Calculated properties

Formula  Symmetry  System  experiment  Theory  Remark  Result
Al4Ni3Ti (100)  I4/mmm  thickness t = 3.9 Å  -  DFT-PBEsol  -  surface energy 1.86 J/m2
In4ZrSc5 (101)  P4/mmm  thickness t = 9.7 Å  -  optB88-vdW  -  density of states within about 0.2 eV of the Fermi level 1.129 states/eV per atom
Ga2InB2As5  Cm  point defect V_As^0 (site 1 of 5), periodic cell with 30 atoms  -  DFT-r2SCAN  -  net spin moment of the cell 1 μB
Ti4AuGaC2  P-6m2  (11-20) surface, 7.6 Å film  -  DFT-HSE06  -  density of states within about 0.2 eV of the Fermi level 0.407 states/eV per atom
CuPtMn2  F222  -  -  DFT-r2SCAN  not the ground state  density of states within about 0.4 eV of the Fermi level 0.422 states/eV per atom; spin polarisation near the Fermi level -31.02 %; shear modulus (Hill average) 56.66 GPa; Young's modulus (Hill average) 149.9 GPa; largest spin moment on one atom 4.067 μB; Poisson's ratio (Hill average) 0.323
1T'-molybdenum ditelluride  -  ultrathin sheet, 1-layer-thick film  -  r²SCAN+D3(BJ)  -  mean distance to the nearest neighbour 2.734 Å; height between the outermost atoms 4.110 Å; lattice constant a 3.462 Å; lattice constant b 6.317 Å
Zn3AuMg4 (10-10)  R-3m  thickness t = 6.6 Å  -  DFT-HSE06  doubtful: it includes the strain energy of another functional's geometry  surface energy 0.89 J/m2
TiGeO4 (100)  I-4m2  thickness t = 7.4 Å  -  DFT-r2SCAN  -  electron affinity 4.19 eV
Mg2RuH4  Cmcm  -  -  DFT-r2SCAN  -  calculated widest gap near the Fermi level 1.148 eV; calculated gap between filled and empty levels 1.148 eV
Ru2CoNi2Al3  R3m  (11-20) surface, 8.2 Å film  -  r²SCAN+rVV10  doubtful: it includes the strain energy of another functional's geometry  surface energy 2.42 J/m2
ordered SrSi0.75Ge0.25F  Pm  -  -  PET-MAD-S 1.6+D3(BJ) (machine-learned potential)  -  formation energy -2.35 eV/atom
IrCoNi2Al4  I4mm  (100) surface, 4.0 Å film  -  DFT-HSE06  -  work function 4.88 eV
ordered InP0.4As0.6  I-4m2  -  -  PET-OMat-S+D3(BJ) (machine-learned potential)  -  shear modulus (Hill average) 27.29 GPa; Young's modulus (Hill average) 70.67 GPa; elastic constant C11 100.9 GPa; elastic constant C12 26.07 GPa; elastic constant C13 45.71 GPa; elastic constant C33 79.92 GPa
RhMoTaTi (110)  F-43m  thickness t = 11.1 Å  -  DFT-HSE06  -  calculated band gap 0.00 eV
MoAs2  Cmc21  (010) surface, 11.7 Å film  -  optB88-vdW  -  density of states within about 0.2 eV of the Fermi level 0.323 states/eV per atom
Ir3Se2Te4  C2/m  -  -  r²SCAN-L  doubtful: it includes the strain energy of another functional's geometry  formation energy -0.34 eV/atom
Zr3SiO (100)  Cmcm  thickness t = 3.5 Å  -  HSE12s  doubtful: it includes the strain energy of another functional's geometry  surface energy 1.84 J/m2
AlInMgO4  Cm  point defect Si_Al (4-fold site), site fraction 1/4  -  DD-RSH-CAM  -  calculated widest gap near the Fermi level 2.679 eV; calculated gap between filled and empty levels 0.000 eV
gallium phosphide  -  -  band gap = 2.35 eV (zincblende, 0 K)  DFT (LDA)  -  calculated widest gap near the Fermi level 1.428 eV; calculated gap between filled and empty levels 1.428 eV
GaPd2LaMg  I-4m2  point defect Pb_Ga, site fraction 1/5  -  DFT-r2SCAN  -  substitution energy 0.55 eV
ZnNiAs  F-43m  point defect Co_Ni, site fraction 1/8  -  DFT-HSE06  -  density of states within about 0.4 eV of the Fermi level 0.356 states/eV per atom
ordered MgSe0.5Te0.5  P4/mmm  point defect Sb_Te, site fraction 1/8  -  BLYP  -  substitution energy 1.98 eV
Hg2CdSeTe2  Cmc21  -  -  HISS+SOC  -  calculated smallest direct gap 0.498 eV
Sc5SbSe4  Immm  -  -  DFT (LDA)  doubtful: it includes the strain energy of another functional's geometry  formation energy -1.60 eV/atom